LDA on rescaled PBEsol geometries run on aluminum (Fm-3m), kink in the {100}-microfaceted close-packed step (A step) on the (111) surface, from the unreconstructed (9 7 13) vicinal surface, kink spacing 7.1 Å, terrace width 9.5 Å (remark: the same calculation in r2SCAN+rVV10 missed its lab check; not converged with the slab's thickness or the k-mesh) finished: formation energy per kink = 93 meV, average thermal kink spacing estimated at 25 °C for non-interacting kinks = 5.7 nm, average thermal kink spacing estimated at 200 °C for non-interacting kinks = 1.7 nm, average thermal kink spacing estimated at 400 °C for non-interacting kinks = 0.99 nm
r2SCAN+rVV10 on rescaled PBEsol geometries run on tungsten (Im-3m), kink in a step parallel to the [-111] direction on the (211) facet, unreconstructed surfaces (15 5 8) (terraces 10.7 Å) and (15 7 10) (terraces 11.7 Å), kinks 8.2 Å apart on each, mean over the two kink types (remark: this method missed its lab check; not converged with the slab's thickness or the k-mesh) finished: formation energy per kink = 444 meV, average thermal kink spacing estimated at 25 °C for non-interacting kinks = 4.4e+06 nm, average thermal kink spacing estimated at 200 °C for non-interacting kinks = 7300 nm, average thermal kink spacing estimated at 400 °C for non-interacting kinks = 290 nm